First-principles data

Compound	Symmetry	Theory	Result
trigonal Pu2O2S	P-3m1	DFT (r2SCAN)	ΔE to next VB (same spin) 0.11 eV
Na4BiPu3S8	R-3m	DFT (r2SCAN)	ΔE to next VB (same spin) 0.00 eV; energy distance to the opposite-spin VBM 1.30 eV
AgMnF6	I4/mmm	r²SCAN+U	ΔE to next VB (same spin) 0.29 eV
orthorhombic Nd2USe5	Pnma	r²SCAN+rVV10	ΔE to next VB (same spin) 0.22 eV
monoclinic MnAlBr6	C2/m	r²SCAN+U+rVV10	ΔE to next VB (same spin) 0.00 eV
Rb3Mn2PdCl9	P-3m1	r²SCAN+U+rVV10	ΔE to next VB (same spin) 0.00 eV
monoclinic Y2Cr4Ga3N3	C2/c	DFT (r2SCAN)	ΔE to next VB (same spin) 0.06 eV
Ba4Mn3ThO12	R-3m	r²SCAN+U	ΔE to next VB (same spin) 0.05 eV